Simulation summary

At the r²SCAN level, the 48 Zn atoms in a-InZnO (In:Zn = 1:2) (melt-quench model no. 7, without defects) (remark: not checked against measurements; a learned potential made the glass) shows a mean initial-state Zn 1s binding-energy shift (of the 36 bonded to 4 O, relative to the mean of all) of 0.00 eV and a mean initial-state Zn 1s binding-energy shift (of the 10 bonded to 5 O, relative to the mean of all) of -0.11 eV.